Calculated properties

## Pb(111)–MgAl2O4(001) (spinel type) interface
r²SCAN+rVV10 results
metal–substrate distance: 3.10 Å

## monolayer GeSe on Mo(100)
r²SCAN+rVV10 results
remark: the sheet didn't stay whole
interlayer spacing at the contact: 1.485 Å

## Ir(111) on NaF(001) (rock salt structure)
r²SCAN+rVV10 results
metal–substrate distance: 3.01 Å

## Au(111)–LiAlO2(100) (γ-LiAlO2 type) interface
r²SCAN+rVV10 results
metal–substrate distance: 2.30 Å

## Ga(010)–Mg-terminated KMgF3(001) (cubic perovskite type) interface
r²SCAN+rVV10 results
metal–substrate distance: 3.15 Å

## Ir(001) on AlF3(10−10) (rhombohedral trifluoride structure)
r²SCAN+rVV10 results
metal–substrate distance: 1.92 Å

## Pd(001)–SiO2(001) (α-cristobalite structure) interface
r²SCAN+rVV10 results
metal–substrate distance: 2.18 Å

## Sn(100) on SiO2(0001) (quartz structure)
r²SCAN+rVV10 results
metal–substrate distance: 3.42 Å

## Pb(001)–BaO-terminated BaTiO3(001) (cubic perovskite type) interface
r²SCAN+rVV10 results
metal–substrate distance: 3.53 Å

## Pt(100)/1L GeSe
r²SCAN+rVV10 results
remark: the sheet didn't stay whole
interlayer spacing at the contact: 1.875 Å

## Y(0001)/1L SnSe
r²SCAN+rVV10 results
remark: the sheet didn't stay whole
interlayer spacing at the contact: 2.031 Å